Computed values

When the (010) surface plane of EuH2 (Pnma) (5.4 Å slab) is calculated with HSE, the CBM depth below vacuum is 1.10 eV. We ran optB88-vdW on Ta6Mo3W2Co (Immm) (remark: doubtful: it includes the strain energy of another functional's geometry) and found that its mixing enthalpy with respect to Immm Ta6Mo5Co and Immm Ta6W5Co is 3.605 meV per atom. When MgIn2Se4 (I-42m) is calculated with HSE, the unit cell dimension a is 5.821 Å and the unit-cell edge length c is 11.94 Å. We ran rVV10 on Ge2SbS3 (P21/m) and found that its bulk modulus B is 23 GPa. We ran GGA-PBEsol on a neutral Al monovacancy (next to 4 Cu and 4 Ni) in Ni3CuAl4 (Pmmm) (simulation box of 32 atoms) and found that its N(E) within ~0.4 eV of E_F is 0.377 states/eV per atom. We ran HSEsol on a sheet of AsSeCl (P21/m) (2L) and found that its CBM depth below vacuum is 4.82 eV. When a neutral Li interstitial in InGa3Al2As6 (P1) (simulation box of 36 atoms) is calculated with HSE, the calculated max. energy gap near E_F is 1.579 eV and the calculated HOMO-LUMO energy gap ΔE_HL is 0.000 eV. We ran GGA-PBEsol on Al2Ga4AsP5 (P1) and found that its directional harmonic mean hole mass ⟨1/m_h*⟩⁻¹ is 0.294 m₀, its median ħω of optical transitions is 4.305 eV and its mixing enthalpy with respect to R3 Ga6AsP5 and R3 Al6AsP5 is 2.282 meV per atom. When SrCdNi6O8 (Pm-3) is calculated with HSE (remark: doubtful), the calculated E_g is 1.76 eV. When a neutral Zn antisite on the Al site (site 2 of 2) in ZnAl4O7 (C2/c) (48-atom simulation cell, with respect to the elemental phases) is calculated with r²SCAN+rVV10 (remark: doubtful: it includes the strain energy of another functional's geometry), the energy of formation is 6.69 eV. We ran DFT-LDA on a neutral Pb monovacancy (site 1 of 2) in Mg2Pb2SnS5 (R3m) (30-atom simulation cell, with respect to the elemental phases) (remark: doubtful: it includes the strain energy of another functional's geometry) and found that its energy of formation is 1.48 eV. We ran HSE on a Na substitutional on Ge in stannite Cu2HgGeS4 (I-42m) (site fraction 1/4) (remark: doubtful: the run may have ended in a false, metastable or unconverged electronic or spin state) and found that its calculated max. energy gap near E_F is 0.855 eV, its calculated HOMO-LUMO energy gap ΔE_HL is 0.000 eV, its net μ_spin per cell is 1 μ_B and its largest atomic spin magnetic moment is 0.098 μ_B. Experiment gives undoped Cu2HgGeS4 (high-temperature orthorhombic, Pmn21) a band gap of 1.6 eV. When TiTe (P4/nmm) is calculated with HSE12s, the N(E) within ~0.4 eV of E_F is 0.492 states/eV per atom. When Ag2CdSiS4 (I-42m) is calculated with GGA-PBEsol (remark: without LO-TO splitting), the maximum zone-center phonon frequency (no LO-TO splitting) is 497 cm⁻¹. We ran RS-DDH on a neutral Cl vacancy in AlSCl (P21/m) (48-atom cell) and found that its calculated max. energy gap near E_F is 3.369 eV, its calculated HOMO-LUMO energy gap ΔE_HL is 3.369 eV, its net μ_spin per cell is 1 μ_B and its largest atomic spin magnetic moment is 0.290 μ_B. When UNi4Zn (F-43m) is calculated with PBEsol+SOC, the N(E) within ~0.4 eV of E_F is 1.254 states/eV per atom. We ran r²SCAN+D3(BJ) on ordered PtS0.5Se1.5 (P21/m) and found that its unit cell dimension a is 5.263 Å, its cell parameter along the b axis is 7.352 Å, its unit-cell edge length c is 6.373 Å, its mass per unit volume is 8.876 g/cm3, its average nearest-neighbor distance ⟨d_NN⟩ is 2.451 Å and its angle between the a and c axes of the conventional cell is 90.07 deg. When a neutral H interstitial in VPt4Ni3 (I4/mmm) (32-atom simulation cell, with respect to the elemental phases) is calculated with MACE-MPA-0 (machine-learned potential), the energy of formation is 0.19 eV. When the (001) surface of TaPt2 (Pnma) (17.0 Å film) is calculated with r²SCAN, the work function Φ is 4.15 eV. We ran r²SCAN on a Cd substitutional on Zn in Zn2Al7 (P-31m) (site fraction 1/6) and found that its unit cell dimension a is 4.891 Å, its unit-cell edge length c is 6.960 Å, its avg. dopant–NN distance (12 neighbors) is 2.871 Å and its relative change in volume per atom is 1.908 %. We ran r²SCAN+SOC on TaIr5 (Cmmm) and found that its N(E) within ~0.4 eV of E_F is 0.639 states/eV per atom. We ran HSEsol on the (001) surface plane of cotunnite-type MnF2 (10.3 Å slab) (remark: not the ground state; doubtful: the cells may differ in a second way, such as a distortion that only some of them made, so their differences needn't come from the stated change) and found that its calculated E_g is 4.18 eV. Experimentally, bulk MnF2 (rutile, P42/mnm) has a band gap of 9.0 eV. We ran GGA-PBEsol on neutral interstitial Zn in SrZn2P2 (P-3m1) (30-atom simulation cell, with respect to the elemental phases) and found that its energy of formation is 2.06 eV. When the (100) surface plane of Sc6Zr2O (C2/m) (17.4 Å slab) is calculated with DFT-LDA, the N(E) within ~0.2 eV of E_F is 1.312 states/eV per atom.